Computed values

| crystal | space group | system | functional | remark | result |
|---|---|---|---|---|---|
| wurtzite aluminium nitride | - | S–N complex (S_N–Nᵢ), charge 0, atom: S with 1 N at 1.67 Å and 4 Al at 2.13 to 2.65 Å, part of the defect | PBEsol ΔSCF on r²SCAN geometries | such values missed their lab check, which had only other elements | ΔE_B(S 2p) relative to S_N (q = +1) -0.56 eV |
| diamond cubic elemental silicon | Fd3̄m, no. 227 | S–H complex (S_Si–Hᵢ), charge +1, atom: S with 3 Si at 2.33 Å, part of the defect | PBEsol ΔSCF on r²SCAN geometries | such values missed their lab check, which had only other elements; one k-point can split like atoms by about 0.3 eV; less sure, as charge may have moved towards the hole | ΔE_B(S 2p) relative to S_Si (q = 0) 0.49 eV |
| 2H-WS2 | P63/mmc | vacancy of S next to a vacancy of W, 2H polytype, at the measured lattice, charge 0, atom: S with 3 W at 2.35 to 2.43 Å, 3.1 Å from the defect | HSE06 ΔSCF on r²SCAN geometries | such values missed their lab check, which had only other elements | S 2p BE shift vs. pristine crystal 0.26 eV |